With HSE06 hybrid DFT, we obtain for the (100) Pd8Au surface (I4/mmm, No. 139) (d_slab = 8.3 Å) a density of electronic states g(E) within roughly 0.2 eV on either side of the Fermi level of 1.048 states/eV per atom.
Calculations on the (101) FePt4Zn surface (P4/mmm, No. 123) (d_slab = 10.6 Å) with HSE06 hybrid DFT yield a density of electronic states g(E) within roughly 0.2 eV on either side of the Fermi level of 0.357 states/eV per atom and a spin polarization near the Fermi level of -10.31 %.
With HSE06 hybrid DFT, we obtain for the (11-20) HfZrCSb surface (P-3m1, No. 164) (d_slab = 8.5 Å) a density of electronic states g(E) within roughly 0.2 eV on either side of the Fermi level of 0.296 states/eV per atom.
Calculations on a slab model of the (010) surface of TiIr (~8 Å thick ({110} of the parent tetragonal lattice)) with rev-vdW-DF2 yield a density of electronic states g(E) within roughly 0.2 eV on either side of the Fermi level of 1.045 states/eV per atom.
Calculations on the (11-20) Ru5Rh surface (P-6m2, No. 187) (d_slab = 4.0 Å) with r2SCAN meta-GGA yield a density of electronic states g(E) within roughly 0.2 eV on either side of the Fermi level of 1.522 states/eV per atom.
Calculations on the (001) Sn2HgBi2 surface (P-1, No. 2) (d_slab = 11.5 Å) with HSE12 yield a density of electronic states g(E) within roughly 0.2 eV on either side of the Fermi level of 0.450 states/eV per atom.
With HSE06 hybrid DFT, we obtain for the (001) surface of MoRh2 (Pnma) (4.1 Å film) a density of electronic states g(E) within roughly 0.2 eV on either side of the Fermi level of 0.674 states/eV per atom.
Calculations on the (001) Fe2Co3Ni4 surface (C2/m, No. 12) (d_slab = 10.5 Å) with r2SCAN+rVV10 yield a density of electronic states g(E) within roughly 0.2 eV on either side of the Fermi level of 0.690 states/eV per atom, a spin polarization near the Fermi level of -68.30 % and a maximum site-projected spin moment of 3.216 Bohr magnetons.
Calculations on the (110) WPd8 surface (I4/mmm, No. 139) (d_slab = 17.4 Å) with DFT (PBEsol) yield a density of electronic states g(E) within roughly 0.2 eV on either side of the Fermi level of 0.795 states/eV per atom.
Calculations on the (100) TiW2 surface (I4/mmm, No. 139) (d_slab = 11.0 Å) with HSE06 hybrid DFT yield a density of electronic states g(E) within roughly 0.2 eV on either side of the Fermi level of 0.641 states/eV per atom.
Calculations on AgTlO2 (R-3m) with MGGAC yield a density of electronic states g(E) within roughly 0.2 eV on either side of the Fermi level of 0.211 states/eV per atom and a ⟨vF⟩ of 1.985 10⁵ m/s.
Calculations on a nanosheet of HfTaS3Se (Pm, No. 6) (1-layer-thick film) with r2SCAN+D3(BJ) (remark: doubtful) yield a density of electronic states g(E) within roughly 0.2 eV on either side of the Fermi level of 0.375 states/eV per atom.
With r2SCAN meta-GGA, we obtain for YZn4Ga2 (Cmmm, No. 65) a density of electronic states g(E) within roughly 0.2 eV on either side of the Fermi level of 0.278 states/eV per atom.
Calculations on a slab model of the (10-10) surface of Ca2MgIn6 (ca. 11 Å thick, in the ordered crystal's own setting, outermost In sites occupied by Al) with OFR2 yield a density of electronic states g(E) within roughly 0.2 eV on either side of the Fermi level of 0.388 states/eV per atom.
With HISS, we obtain for a slab model of the (110) surface of Co2AlSi (ca. 8 Å thick, in the ordered crystal's own setting, outermost Al sites occupied by Zn) a density of electronic states g(E) within roughly 0.2 eV on either side of the Fermi level of 0.199 states/eV per atom, a spin polarization near the Fermi level of 22.97 % and a maximum site-projected spin moment of 1.563 Bohr magnetons.
With PBEsol+SOC, we obtain for the (11-20) TbPtP surface (P-6m2, No. 187) (d_slab = 4.1 Å) a density of electronic states g(E) within roughly 0.2 eV on either side of the Fermi level of 2.706 states/eV per atom, a maximum site-projected spin moment of 5.609 Bohr magnetons and a max. abs. orbital moment on a single atom of 1.750 Bohr magnetons.
Calculations on the (110) HfTiCu surface (P4/nmm, No. 129) (d_slab = 8.6 Å) with DFT-LDA yield a density of electronic states g(E) within roughly 0.2 eV on either side of the Fermi level of 1.282 states/eV per atom.
Calculations on the (11-20) SrPtPdO6 surface (P312, No. 149) (d_slab = 10.4 Å) with mBEEF yield a density of electronic states g(E) within roughly 0.2 eV on either side of the Fermi level of 0.895 states/eV per atom.
Calculations on the (110) HfIrSn surface (F-43m, No. 216) (d_slab = 4.5 Å) with r2SCAN meta-GGA yield a density of electronic states g(E) within roughly 0.2 eV on either side of the Fermi level of 1.283 states/eV per atom.
Calculations on the (100) Mg4Pt2Ga3 surface (C2/m, No. 12) (d_slab = 13.6 Å) with r2SCAN+D3(BJ)-ATM yield a density of electronic states g(E) within roughly 0.2 eV on either side of the Fermi level of 0.247 states/eV per atom.
Calculations on the (110) surface of Hf5Zn3 (P4/mmm) (6.8 Å film) with HSE06 hybrid DFT yield a density of electronic states g(E) within roughly 0.2 eV on either side of the Fermi level of 0.590 states/eV per atom.
With HSE06 hybrid DFT, we obtain for the (11-20) CaAuAs surface (P-6m2, No. 187) (d_slab = 6.5 Å) (remark: doubtful: the k-mesh, or the interpolation on it, may be too coarse) a density of electronic states g(E) within roughly 0.2 eV on either side of the Fermi level of 0.155 states/eV per atom.
Calculations on the (11-20) HfTa2Nb2 surface (R-3m, No. 166) (d_slab = 11.7 Å) with HSE06 hybrid DFT yield a density of electronic states g(E) within roughly 0.2 eV on either side of the Fermi level of 1.147 states/eV per atom.
With r2SCAN+SOC, we obtain for Y4Au3Zn (P4/mmm, No. 123) a density of electronic states g(E) within roughly 0.2 eV on either side of the Fermi level of 0.550 states/eV per atom.